Relaxed structures from a DFT study of Be on Si's site at the C core of the basal 90° Shockley partial in SiC (P63mc)

They can include metastable forms and reference structures, such as a clean host or a free molecule. Learned potentials proposed many of the starting structures, and made any amorphous part.

The defect in the dipole's cell (BeC448Si447, charge -2), relaxed in r2SCAN:
896
Lattice="19.5527 -20.1928 -1.5565 17.7566 20.1928 1.5522 0 0 12.3107" pbc="T T T"
C 8.892 -5.509 -0.06
C 17.579 -17.965 -0.015
Si 19.373 -17.343 -0.011
C 19.455 -15.449 -0.012
Si 15.94 -14.795 -0.012
Si 21.246 -14.825 -0.013
C 15.97 -12.906 -0.011
C 21.283 -12.92 -0.015
Si 14.205 -12.274 -0.011
Si 19.513 -12.288 -0.013
Si 24.854 -12.312 -0.022
C 14.205 -10.403 -0.012
C 19.521 -10.395 -0.012
C 24.866 -10.397 -0.016
Si 12.428 -9.788 -0.013
Si 17.741 -9.764 -0.011
Si 23.084 -9.756 -0.013
Si 28.434 -9.762 -0.017
C 12.412 -7.92 -0.016
C 17.72 -7.873 -0.01
C 23.076 -7.844 -0.01
C 28.443 -7.83 -0.01
Si 8.885 -7.345 -0.035
Si 14.167 -7.279 -0.011
Si 19.487 -7.24 -0.01
Si 24.858 -7.199 -0.009
Si 30.236 -7.206 -0.018
C 14.131 -5.406 -0.007
C 19.436 -5.351 -0.008
C 24.829 -5.286 -0.004
C 30.261 -5.288 -0.021
Si 10.642 -4.883 -0.022
Si 5.42 -4.804 -0.026
Si 15.869 -4.747 -0.006
Si 21.199 -4.706 -0.009
Si 32.083 -4.69 -0.012
Si 26.618 -4.618 0.031
C 10.656 -3.056 -0.007
C 5.49 -2.924 -0.021
C 15.776 -2.857 0.003
C 21.086 -2.811 -0.011
C 32.163 -2.784 -0.017
Si 13.981 -2.257 0.001
Si 3.801 -2.24 0.008
Si 19.262 -2.198 -0.006
Si 24.64 -2.116 0.012
Si 30.376 -2.108 -0.029
C 13.784 -0.366 0.028
C 19.055 -0.313 -0.003
C 36.01 -0.304 -0.006
C 26.564 -2.684 0.091
C 4.053 -0.345 0.069
Si 5.943 0.233 0.109
Si 11.981 0.219 0.064
Si 27.169 0.537 0.371
Si 9.399 0.19 1.181
C 8.08 -3.028 1.37
Si 25.077 0.534 1.404
C 8.967 2.094 1.409
C 20.231 -17.979 1.531
C 22.12 -15.465 1.527
C 16.806 -15.433 1.526
Si 23.923 -14.853 1.518
Si 18.586 -14.809 1.526
C 13.326 -12.884 1.528
C 18.623 -12.912 1.526
C 23.953 -12.938 1.519
Si 16.857 -12.281 1.526
Si 22.18 -12.296 1.524
C 11.549 -10.413 1.528
C 16.86 -10.398 1.527
C 22.191 -10.394 1.526
C 27.54 -10.407 1.521
Si 9.772 -9.804 1.525
Si 15.082 -9.774 1.527
Si 20.408 -9.762 1.527
Si 25.761 -9.755 1.524
C 9.766 -7.946 1.514
C 15.063 -7.894 1.527
C 20.391 -7.862 1.529
C 25.762 -7.831 1.529
Si 11.528 -7.32 1.527
Si 16.821 -7.255 1.529
Si 22.166 -7.226 1.529
Si 27.549 -7.188 1.534
C 6.259 -5.456 1.517
C 11.51 -5.465 1.532
C 16.773 -5.371 1.532
C 22.119 -5.33 1.531
C 27.557 -5.267 1.546
Si 8.037 -4.87 1.456
Si 13.237 -4.785 1.53
Si 18.524 -4.725 1.532
Si 23.891 -4.676 1.533
Si 29.385 -4.656 1.532
C 2.888 -2.87 1.541
C 13.169 -2.896 1.543
C 18.413 -2.833 1.535
C 23.775 -2.782 1.535
C 29.455 -2.759 1.533
Si 6.382 -2.364 1.519
Si 11.388 -2.315 1.519
Si 16.606 -2.217 1.542
Si 21.936 -2.175 1.533
Si 33.119 -2.174 1.527
C 1.343 -0.316 1.55
C 21.692 -0.293 1.53
C 33.359 -0.281 1.5
Si 19.89 0.328 1.54
Si 35.163 0.336 1.523
Si 29.926 0.394 1.524
C 3.354 2.195 1.548
C 14.382 2.178 1.549
C 19.724 2.22 1.541
Si 10.749 2.748 1.511
Si 5.189 2.791 1.538
Si 16.149 2.819 1.545
Si 21.467 2.865 1.54
Si 31.858 2.894 1.544
C 5.249 4.698 1.532
C 10.687 4.659 1.528
C 16.067 4.712 1.542
C 21.396 4.749 1.545
C 31.921 4.779 1.543
Si 7.059 5.302 1.503
Si 12.467 5.312 1.537
Si 17.836 5.355 1.542
Si 28.426 5.458 1.548
C 7.078 7.231 1.524
C 12.444 7.227 1.539
C 17.799 7.251 1.543
C 23.119 7.281 1.548
C 28.426 7.32 1.543
Si 10.654 7.851 1.536
Si 16.013 7.869 1.542
Si 21.343 7.889 1.545
Si 26.651 7.918 1.549
C 10.659 9.773 1.54
C 16.008 9.765 1.543
C 21.33 9.764 1.543
C 26.644 9.774 1.54
Si 14.231 10.402 1.543
Si 19.561 10.398 1.543
Si 24.869 10.388 1.54
C 24.867 12.249 1.536
C 14.253 12.309 1.546
C 19.574 12.287 1.545
Si 16.044 12.93 1.546
Si 21.353 12.904 1.541
C 16.097 14.824 1.549
C 21.392 14.781 1.544
Si 17.898 15.451 1.549
Si 27.661 -2.093 1.607
C 11.154 -0.423 1.59
C 16.392 -0.331 1.558
Si 3.158 0.299 1.564
Si 14.563 0.282 1.582
C 30.083 2.287 1.558
C 24.91 2.385 1.552
Si 26.662 2.991 1.602
C 26.665 4.845 1.574
Si 23.146 5.405 1.551
C 18.005 17.346 1.555
Si 16.26 17.994 1.551
C 28.155 -0.24 1.738
C 6.745 -0.524 1.753
C 8.277 -0.524 2.468
Si 8.807 -2.36 2.909
Si 8.885 -7.333 3.049
C 8.88 -5.48 3.025
Si 24.681 -2.12 3.044
C 24.409 -0.238 3.001
C 30.819 -0.249 3.015
Si 22.551 0.36 3.049
Si 7.945 2.711 2.965
C 7.954 4.643 3.023
C 17.574 -17.964 3.065
Si 19.369 -17.342 3.068
C 19.452 -15.448 3.066
Si 15.95 -14.782 3.067
Si 21.244 -14.824 3.064
C 15.977 -12.898 3.067
C 21.282 -12.92 3.063
Si 14.208 -12.276 3.068
Si 19.512 -12.288 3.065
Si 24.856 -12.313 3.056
C 14.207 -10.405 3.067
C 19.52 -10.396 3.066
C 24.867 -10.398 3.062
Si 12.43 -9.792 3.066
Si 17.74 -9.766 3.067
Si 23.085 -9.757 3.065
Si 28.433 -9.761 3.063
C 12.418 -7.928 3.061
C 17.72 -7.874 3.068
C 23.076 -7.844 3.067
C 28.442 -7.83 3.073
Si 14.17 -7.28 3.064
Si 19.487 -7.241 3.069
Si 24.858 -7.2 3.068
Si 30.236 -7.206 3.075
C 14.134 -5.407 3.066
C 19.435 -5.352 3.071
C 24.832 -5.289 3.069
C 30.263 -5.289 3.084
Si 5.419 -4.813 3.067
Si 10.617 -4.827 3.052
Si 15.87 -4.745 3.071
Si 21.197 -4.708 3.07
Si 32.09 -4.697 3.074
Si 26.622 -4.621 3.075
C 5.499 -2.938 3.074
C 10.579 -2.936 3.057
C 15.771 -2.853 3.078
C 21.08 -2.816 3.071
C 32.183 -2.802 3.078
C 26.572 -2.688 3.078
Si 3.792 -2.249 3.08
Si 13.973 -2.249 3.086
Si 19.26 -2.199 3.074
Si 30.414 -2.112 3.07
C 13.699 -0.365 3.139
C 3.971 -0.349 3.108
C 19.045 -0.315 3.073
C 35.999 -0.302 3.074
Si 5.772 0.234 3.144
Si 0.506 0.32 3.092
Si 17.242 0.31 3.086
Si 32.564 0.36 3.052
C 6.069 2.132 3.063
C 11.661 2.119 3.084
C 17.07 2.205 3.081
C 22.354 2.246 3.081
C 32.71 2.254 3.076
C 27.526 2.376 3.149
Si 2.492 2.828 3.09
Si 13.448 2.778 3.088
Si 18.822 2.843 3.078
Si 24.069 2.929 3.101
Si 34.487 2.87 3.076
Si 29.277 2.999 3.093
C 13.377 4.681 3.079
C 18.741 4.73 3.08
C 24.03 4.8 3.101
C 29.3 4.849 3.083
Si 9.758 5.274 3.062
Si 15.154 5.333 3.081
Si 20.499 5.374 3.082
Si 25.782 5.445 3.108
Si 31.07 5.436 3.082
C 9.758 7.209 3.073
C 15.122 7.239 3.081
C 20.464 7.262 3.083
C 25.77 7.309 3.092
Si 7.978 7.861 3.067
Si 13.333 7.858 3.08
Si 18.684 7.879 3.082
Si 23.994 7.906 3.086
Si 29.31 7.92 3.083
C 13.333 9.768 3.082
C 18.673 9.765 3.082
C 23.984 9.769 3.081
Si 11.554 10.418 3.08
Si 16.901 10.4 3.082
Si 22.214 10.394 3.081
C 11.569 12.344 3.084
C 16.921 12.298 3.084
C 22.219 12.271 3.081
Si 18.705 12.92 3.084
Si 23.996 12.875 3.074
Si 13.369 12.951 3.084
C 18.756 14.808 3.087
C 13.413 14.851 3.085
Si 20.547 15.43 3.084
Si 15.226 15.467 3.087
C 15.328 17.366 3.088
Si 18.916 17.979 3.094
Si 11.811 0.213 3.187
Si 27.875 0.564 3.444
Si 8.341 0.203 4.294
C 8.064 -3.001 4.495
Si 29.97 0.539 4.473
C 8.796 2.083 4.498
C 20.23 -17.978 4.605
C 22.119 -15.463 4.601
C 16.804 -15.435 4.605
Si 23.923 -14.851 4.594
Si 18.585 -14.81 4.606
C 13.323 -12.891 4.607
C 18.623 -12.913 4.605
C 23.954 -12.937 4.595
Si 16.857 -12.28 4.606
Si 22.18 -12.296 4.601
C 11.55 -10.413 4.604
C 16.86 -10.398 4.607
C 22.191 -10.394 4.603
C 27.539 -10.408 4.598
Si 9.773 -9.804 4.601
Si 15.082 -9.772 4.606
Si 20.409 -9.761 4.605
Si 25.761 -9.755 4.602
C 9.766 -7.946 4.587
C 15.062 -7.891 4.606
C 20.393 -7.86 4.607
C 25.761 -7.829 4.607
Si 11.526 -7.317 4.592
Si 16.82 -7.254 4.607
Si 22.169 -7.223 4.607
Si 27.545 -7.179 4.612
C 6.261 -5.459 4.601
C 11.509 -5.459 4.584
C 16.772 -5.371 4.61
C 22.125 -5.325 4.608
C 27.535 -5.243 4.625
Si 8.029 -4.857 4.566
Si 13.243 -4.795 4.606
Si 18.522 -4.726 4.61
Si 23.902 -4.669 4.606
Si 29.34 -4.605 4.609
C 2.89 -2.864 4.621
C 13.182 -2.917 4.612
C 18.411 -2.833 4.613
C 23.809 -2.766 4.599
C 29.337 -2.63 4.605
Si 11.406 -2.366 4.634
Si 6.384 -2.302 4.619
Si 16.605 -2.217 4.618
Si 21.947 -2.173 4.603
Si 33.13 -2.175 4.609
C 1.356 -0.316 4.638
C 16.404 -0.331 4.624
C 21.692 -0.293 4.58
C 33.36 -0.282 4.606
Si 14.587 0.284 4.642
Si 19.888 0.327 4.602
Si 35.161 0.337 4.616
Si 25.117 0.386 4.6
C 3.367 2.19 4.631
C 14.398 2.181 4.621
C 19.719 2.22 4.616
C 24.957 2.284 4.633
C 30.141 2.389 4.621
Si 10.68 2.677 4.598
Si 5.208 2.779 4.625
Si 16.157 2.822 4.62
Si 21.46 2.865 4.617
Si 31.892 2.936 4.617
C 10.655 4.62 4.608
C 5.255 4.69 4.611
C 16.072 4.714 4.619
C 21.393 4.75 4.621
C 26.662 4.832 4.65
C 31.941 4.808 4.619
Si 7.065 5.292 4.585
Si 12.45 5.292 4.615
Si 17.839 5.356 4.62
Si 23.14 5.417 4.628
Si 28.425 5.448 4.632
C 7.08 7.225 4.601
C 12.436 7.216 4.617
C 17.8 7.252 4.62
C 23.115 7.29 4.625
C 28.426 7.314 4.624
Si 10.652 7.852 4.613
Si 16.014 7.87 4.619
Si 21.34 7.893 4.622
Si 26.651 7.917 4.627
C 10.658 9.774 4.617
C 16.008 9.766 4.62
C 21.329 9.767 4.621
C 26.644 9.772 4.618
Si 14.231 10.404 4.62
Si 19.56 10.399 4.621
Si 24.87 10.389 4.619
C 14.252 12.312 4.622
C 19.573 12.287 4.623
C 24.868 12.255 4.614
Si 16.044 12.931 4.623
Si 21.352 12.903 4.621
C 16.097 14.825 4.625
C 21.392 14.78 4.622
Si 17.897 15.452 4.626
C 18.002 17.35 4.632
Si 16.256 17.994 4.629
Si 27.38 -2.064 4.673
C 6.59 -0.4 4.688
Si 3.182 0.295 4.665
Si 26.668 2.973 4.676
C 11.023 -0.532 4.832
C 26.893 -0.233 4.799
C 9.482 -0.559 5.511
Si 8.963 -2.397 6.009
C 17.579 -17.965 6.141
Si 19.373 -17.344 6.145
C 19.455 -15.449 6.144
Si 15.94 -14.795 6.144
Si 21.246 -14.825 6.142
C 15.97 -12.906 6.144
C 21.284 -12.921 6.141
Si 14.205 -12.273 6.144
Si 19.513 -12.288 6.143
Si 24.855 -12.312 6.134
C 14.205 -10.403 6.144
C 19.521 -10.396 6.144
C 24.866 -10.397 6.14
Si 12.427 -9.787 6.143
Si 17.741 -9.764 6.145
Si 23.084 -9.756 6.142
Si 28.434 -9.762 6.138
C 12.412 -7.919 6.138
C 17.72 -7.873 6.146
C 23.076 -7.844 6.145
C 28.443 -7.83 6.146
Si 8.885 -7.34 6.127
Si 14.166 -7.278 6.145
Si 19.487 -7.24 6.146
Si 24.858 -7.199 6.146
Si 30.236 -7.206 6.138
C 8.893 -5.502 6.1
C 14.129 -5.405 6.148
C 19.436 -5.351 6.148
C 30.261 -5.288 6.134
Si 10.642 -4.88 6.143
Si 5.423 -4.798 6.144
Si 15.868 -4.746 6.15
Si 21.199 -4.706 6.147
Si 32.083 -4.69 6.144
C 10.657 -3.055 6.147
C 5.492 -2.92 6.144
C 21.086 -2.811 6.144
C 32.163 -2.784 6.139
Si 30.376 -2.108 6.126
C 24.232 -0.262 6.104
C 36.01 -0.303 6.149
C 30.642 -0.217 6.079
Si 22.487 0.35 6.129
Si 32.498 0.371 6.124
C 11.691 2.122 6.138
Si 7.958 2.721 6.088
C 7.957 4.651 6.121
Si 9.759 5.279 6.144
Si 7.978 7.86 6.145
C 24.829 -5.286 6.152
Si 26.618 -4.618 6.186
C 15.772 -2.856 6.155
C 26.564 -2.684 6.247
Si 13.975 -2.255 6.164
Si 3.802 -2.238 6.168
Si 19.262 -2.198 6.15
Si 24.64 -2.116 6.167
C 13.781 -0.365 6.182
C 4.045 -0.343 6.22
C 19.055 -0.312 6.152
Si 11.976 0.22 6.233
Si 0.502 0.321 6.166
Si 17.235 0.309 6.166
C 6.098 2.146 6.177
C 17.067 2.204 6.162
C 22.345 2.245 6.152
C 32.698 2.256 6.155
C 27.514 2.352 6.227
Si 2.49 2.831 6.165
Si 13.46 2.789 6.152
Si 18.821 2.84 6.159
Si 24.064 2.934 6.155
Si 29.268 2.947 6.176
Si 34.483 2.867 6.157
C 13.382 4.689 6.154
C 18.741 4.729 6.159
C 24.027 4.801 6.159
C 29.293 4.818 6.169
Si 15.157 5.336 6.156
Si 20.5 5.373 6.161
Si 25.782 5.443 6.181
Si 31.063 5.425 6.16
C 9.759 7.213 6.15
C 15.125 7.24 6.157
C 20.464 7.262 6.161
C 25.769 7.308 6.168
Si 13.334 7.858 6.155
Si 18.684 7.879 6.16
Si 23.994 7.906 6.164
Si 29.31 7.922 6.16
C 13.335 9.766 6.157
C 18.673 9.765 6.16
C 23.985 9.769 6.159
Si 11.556 10.413 6.158
Si 16.901 10.4 6.16
Si 22.214 10.395 6.16
C 11.575 12.333 6.162
C 16.92 12.298 6.162
C 22.22 12.271 6.159
Si 13.371 12.948 6.163
Si 18.705 12.921 6.162
Si 23.997 12.874 6.156
C 13.418 14.848 6.167
C 18.756 14.81 6.164
Si 20.548 15.434 6.165
Si 15.228 15.466 6.166
C 15.335 17.364 6.169
Si 18.918 17.98 6.174
Si 5.929 0.238 6.286
Si 27.169 0.537 6.527
Si 9.382 0.184 7.367
C 8.092 -3.005 7.516
Si 8.048 -4.816 7.628
Si 25.077 0.534 7.559
C 8.976 2.112 7.553
C 20.232 -17.98 7.687
C 22.12 -15.465 7.683
C 16.806 -15.433 7.682
Si 23.924 -14.854 7.675
Si 18.586 -14.809 7.681
C 13.326 -12.884 7.684
C 18.623 -12.912 7.681
C 23.954 -12.938 7.675
Si 16.856 -12.28 7.682
Si 22.18 -12.297 7.679
C 11.549 -10.413 7.683
C 16.86 -10.398 7.682
C 22.191 -10.394 7.681
C 27.54 -10.407 7.677
Si 9.772 -9.803 7.681
Si 15.082 -9.774 7.683
Si 20.408 -9.762 7.683
Si 25.761 -9.755 7.679
C 9.765 -7.947 7.669
C 15.062 -7.893 7.682
C 20.391 -7.862 7.685
C 25.762 -7.831 7.684
Si 11.525 -7.316 7.684
Si 16.82 -7.254 7.685
Si 22.166 -7.226 7.684
Si 27.549 -7.188 7.689
C 6.267 -5.451 7.675
C 11.507 -5.468 7.687
C 16.772 -5.371 7.688
C 22.119 -5.331 7.686
C 27.557 -5.267 7.702
Si 13.228 -4.778 7.687
Si 18.522 -4.725 7.687
Si 23.891 -4.676 7.689
Si 29.385 -4.656 7.688
C 2.889 -2.869 7.697
C 13.159 -2.892 7.693
C 18.411 -2.833 7.689
C 23.775 -2.781 7.691
C 29.455 -2.759 7.688
Si 6.432 -2.353 7.696
Si 11.345 -2.327 7.724
Si 16.602 -2.218 7.697
Si 21.936 -2.175 7.688
Si 33.12 -2.174 7.682
C 11.144 -0.421 7.749
C 1.342 -0.316 7.705
C 16.39 -0.331 7.713
C 21.692 -0.293 7.685
C 33.36 -0.281 7.656
Si 3.157 0.299 7.722
Si 14.559 0.28 7.739
Si 19.89 0.328 7.695
Si 35.164 0.336 7.679
Si 29.926 0.394 7.679
C 3.353 2.195 7.704
C 14.381 2.178 7.704
C 19.724 2.22 7.697
C 30.083 2.287 7.714
C 24.91 2.385 7.707
Si 5.189 2.792 7.697
Si 10.748 2.752 7.665
Si 16.148 2.819 7.7
Si 21.466 2.865 7.695
Si 31.859 2.894 7.699
C 5.249 4.7 7.688
C 10.691 4.664 7.684
C 16.067 4.712 7.697
C 21.396 4.749 7.7
C 26.665 4.845 7.729
C 31.921 4.779 7.698
Si 7.06 5.302 7.663
Si 12.467 5.314 7.694
Si 17.836 5.355 7.697
Si 23.146 5.405 7.707
Si 28.426 5.458 7.704
C 7.078 7.231 7.68
C 12.445 7.229 7.695
C 17.799 7.251 7.698
C 23.119 7.282 7.703
C 28.426 7.32 7.699
Si 10.655 7.852 7.692
Si 16.013 7.869 7.698
Si 21.343 7.89 7.7
Si 26.651 7.918 7.704
C 10.659 9.774 7.696
C 16.008 9.765 7.699
C 21.331 9.765 7.699
C 26.644 9.774 7.695
Si 14.231 10.402 7.698
Si 19.561 10.399 7.699
Si 24.869 10.389 7.697
C 14.253 12.309 7.701
C 19.575 12.288 7.7
C 24.868 12.251 7.692
Si 16.044 12.93 7.702
Si 21.355 12.905 7.7
C 16.097 14.824 7.704
C 21.395 14.783 7.7
Si 17.898 15.451 7.705
C 18.005 17.347 7.71
Si 16.26 17.994 7.707
Si 27.662 -2.093 7.763
Si 26.662 2.991 7.758
C 6.725 -0.502 7.894
C 28.156 -0.24 7.893
C 8.226 -0.49 8.591
Be 8.806 -2.378 9.064
Si 7.953 2.692 9.123
C 17.574 -17.964 9.22
Si 19.369 -17.342 9.223
C 19.452 -15.448 9.221
Si 15.95 -14.782 9.222
Si 21.244 -14.824 9.219
C 15.977 -12.898 9.222
C 21.282 -12.92 9.218
Si 14.208 -12.275 9.224
Si 19.512 -12.288 9.221
Si 24.857 -12.314 9.211
C 14.207 -10.406 9.223
C 19.52 -10.396 9.222
C 24.867 -10.398 9.218
Si 12.43 -9.791 9.221
Si 17.74 -9.766 9.222
Si 23.085 -9.757 9.22
Si 28.434 -9.761 9.218
C 12.418 -7.929 9.216
C 17.719 -7.874 9.223
C 23.077 -7.845 9.223
C 28.443 -7.83 9.228
Si 8.884 -7.323 9.203
Si 14.167 -7.278 9.219
Si 19.486 -7.241 9.224
Si 24.858 -7.2 9.223
Si 30.236 -7.206 9.23
C 8.882 -5.485 9.179
C 14.131 -5.406 9.221
C 19.434 -5.352 9.226
C 24.832 -5.289 9.224
C 30.263 -5.289 9.239
Si 5.424 -4.808 9.22
Si 10.608 -4.793 9.21
Si 15.866 -4.744 9.226
Si 21.197 -4.708 9.225
Si 32.09 -4.697 9.229
Si 26.622 -4.621 9.231
C 10.575 -2.955 9.226
C 5.502 -2.938 9.225
C 15.767 -2.853 9.233
C 21.079 -2.816 9.226
C 32.183 -2.802 9.234
C 26.572 -2.688 9.234
Si 13.961 -2.253 9.24
Si 3.804 -2.248 9.235
Si 19.259 -2.2 9.229
Si 24.681 -2.12 9.199
Si 30.414 -2.112 9.225
C 19.045 -0.315 9.228
C 36 -0.302 9.23
C 24.409 -0.238 9.156
C 30.819 -0.249 9.17
Si 0.507 0.319 9.248
Si 17.241 0.309 9.24
Si 22.551 0.36 9.204
Si 32.564 0.36 9.207
C 6.069 2.135 9.22
C 11.661 2.12 9.238
C 17.069 2.204 9.237
C 22.354 2.246 9.236
C 32.71 2.254 9.232
Si 2.493 2.827 9.246
Si 13.444 2.776 9.243
Si 18.821 2.843 9.234
Si 34.487 2.87 9.231
Si 29.277 2.999 9.248
C 7.956 4.638 9.179
C 13.377 4.681 9.234
C 18.741 4.73 9.236
C 29.3 4.849 9.238
Si 9.758 5.273 9.218
Si 15.154 5.333 9.237
Si 20.499 5.374 9.238
Si 31.07 5.437 9.237
C 9.758 7.21 9.229
C 15.123 7.239 9.237
C 20.464 7.262 9.238
C 25.77 7.309 9.247
Si 7.979 7.86 9.223
Si 13.333 7.859 9.236
Si 18.684 7.879 9.237
Si 23.995 7.907 9.242
Si 29.31 7.921 9.238
C 13.333 9.768 9.238
C 18.674 9.765 9.237
C 23.985 9.769 9.236
Si 11.554 10.418 9.236
Si 16.901 10.4 9.238
Si 22.215 10.396 9.237
C 11.569 12.344 9.24
C 16.921 12.298 9.239
C 22.222 12.272 9.236
Si 18.705 12.921 9.24
Si 24 12.884 9.233
Si 13.369 12.951 9.239
C 18.756 14.809 9.242
C 13.413 14.852 9.24
Si 20.549 15.431 9.241
Si 15.226 15.467 9.242
C 15.328 17.366 9.243
C 13.695 -0.367 9.294
C 3.968 -0.348 9.264
Si 5.775 0.234 9.293
Si 11.801 0.208 9.343
C 27.526 2.376 9.304
Si 24.069 2.929 9.256
C 24.03 4.799 9.256
Si 25.782 5.445 9.263
Si 18.919 17.979 9.25
Si 27.875 0.564 9.599
Si 8.338 0.143 10.38
Si 29.97 0.539 10.628
Si 23.923 -14.852 10.749
C 9.766 -7.949 10.741
Si 11.525 -7.315 10.746
C 11.508 -5.466 10.741
Si 8.03 -4.83 10.705
C 8.067 -3.016 10.657
Si 11.386 -2.381 10.749
Si 6.426 -2.315 10.747
C 21.692 -0.293 10.735
C 8.805 2.07 10.655
Si 10.671 2.673 10.749
Si 7.068 5.287 10.738
C 20.23 -17.978 10.761
C 22.119 -15.463 10.757
C 16.804 -15.435 10.761
Si 18.585 -14.81 10.761
C 13.323 -12.891 10.762
C 18.623 -12.913 10.76
C 23.954 -12.937 10.75
Si 16.857 -12.28 10.762
Si 22.18 -12.296 10.756
C 11.55 -10.413 10.76
C 16.859 -10.398 10.762
C 22.191 -10.394 10.759
C 27.539 -10.409 10.754
Si 9.773 -9.804 10.755
Si 15.082 -9.772 10.761
Si 20.409 -9.761 10.76
Si 25.761 -9.755 10.757
C 15.062 -7.891 10.76
C 20.393 -7.86 10.762
C 25.761 -7.829 10.762
Si 16.82 -7.254 10.762
Si 22.169 -7.223 10.762
Si 27.545 -7.179 10.768
C 6.261 -5.465 10.752
C 16.771 -5.371 10.765
C 22.125 -5.325 10.763
C 27.535 -5.243 10.78
Si 13.237 -4.792 10.76
Si 18.522 -4.726 10.765
Si 23.902 -4.669 10.762
Si 29.34 -4.605 10.764
C 2.892 -2.865 10.775
C 13.183 -2.916 10.777
C 18.41 -2.834 10.768
C 23.809 -2.766 10.754
C 29.337 -2.63 10.76
Si 16.603 -2.218 10.771
Si 21.947 -2.173 10.758
Si 33.13 -2.175 10.764
Si 27.38 -2.064 10.829
C 6.587 -0.412 10.835
C 1.357 -0.317 10.796
C 16.404 -0.331 10.779
C 33.36 -0.282 10.762
Si 3.186 0.294 10.819
Si 14.586 0.282 10.793
Si 19.888 0.327 10.757
Si 35.161 0.336 10.772
Si 25.117 0.386 10.755
C 3.368 2.189 10.788
C 14.396 2.18 10.777
C 19.719 2.22 10.771
C 24.957 2.284 10.788
C 30.141 2.389 10.777
Si 5.21 2.776 10.777
Si 16.156 2.822 10.775
Si 21.46 2.865 10.772
Si 31.892 2.936 10.773
Si 26.668 2.973 10.831
C 10.656 4.62 10.763
C 5.256 4.688 10.768
C 16.072 4.714 10.774
C 21.393 4.75 10.776
C 26.662 4.831 10.805
C 31.941 4.807 10.774
Si 12.449 5.292 10.769
Si 17.838 5.356 10.775
Si 23.14 5.417 10.783
Si 28.426 5.448 10.787
C 7.081 7.223 10.757
C 12.436 7.216 10.772
C 17.8 7.251 10.776
C 23.115 7.289 10.78
C 28.426 7.313 10.779
Si 10.652 7.852 10.768
Si 16.014 7.87 10.775
Si 21.341 7.893 10.777
Si 26.651 7.916 10.783
C 10.658 9.774 10.773
C 16.008 9.766 10.776
C 21.329 9.767 10.775
C 26.644 9.771 10.773
Si 14.231 10.404 10.775
Si 19.56 10.399 10.776
Si 24.871 10.39 10.773
C 14.252 12.312 10.778
C 19.574 12.287 10.778
C 24.869 12.252 10.769
Si 16.044 12.931 10.778
Si 21.354 12.904 10.776
C 16.097 14.825 10.78
C 21.392 14.78 10.777
Si 17.898 15.452 10.781
C 18.004 17.35 10.787
Si 16.257 17.994 10.785
C 11.021 -0.537 10.988
C 26.893 -0.233 10.954
C 9.478 -0.554 11.66
Si 8.965 -2.403 12.091
C 30.642 -0.217 12.235
Si 7.962 2.707 12.231
C 24.232 -0.262 12.259
Si 0.502 0.321 12.321
Si 17.236 0.309 12.32
Si 22.487 0.35 12.284
Si 32.498 0.371 12.28
C 6.101 2.139 12.334
C 11.689 2.12 12.295
C 17.067 2.204 12.317
C 22.345 2.245 12.307
C 32.698 2.256 12.31
Si 2.489 2.831 12.319
Si 13.458 2.789 12.306
Si 18.821 2.84 12.314
Si 24.064 2.934 12.31
Si 29.268 2.946 12.331
Si 34.483 2.867 12.313
C 7.958 4.644 12.277
C 13.382 4.688 12.309
C 18.741 4.729 12.314
C 24.027 4.801 12.315
C 29.293 4.818 12.324
Si 9.758 5.277 12.296
Si 15.157 5.336 12.311
Si 20.5 5.373 12.316
Si 25.782 5.443 12.337
Si 31.063 5.425 12.315
C 9.759 7.211 12.306
C 15.124 7.24 12.313
C 20.464 7.261 12.316
C 25.77 7.307 12.323
Si 7.978 7.86 12.299
Si 13.334 7.857 12.31
Si 18.684 7.879 12.315
Si 23.994 7.906 12.319
Si 29.31 7.922 12.316
C 13.335 9.765 12.313
C 18.673 9.765 12.315
C 23.985 9.768 12.313
Si 11.556 10.413 12.313
Si 16.901 10.4 12.315
Si 22.214 10.394 12.314
C 11.575 12.333 12.317
C 16.92 12.298 12.317
C 22.219 12.268 12.314
Si 13.371 12.948 12.319
Si 18.705 12.921 12.317
Si 23.997 12.876 12.307
C 13.418 14.848 12.322
C 18.756 14.809 12.319
Si 20.549 15.433 12.318
Si 15.229 15.466 12.321
C 15.335 17.364 12.324
Si 18.921 17.979 12.329
C 27.514 2.352 12.383
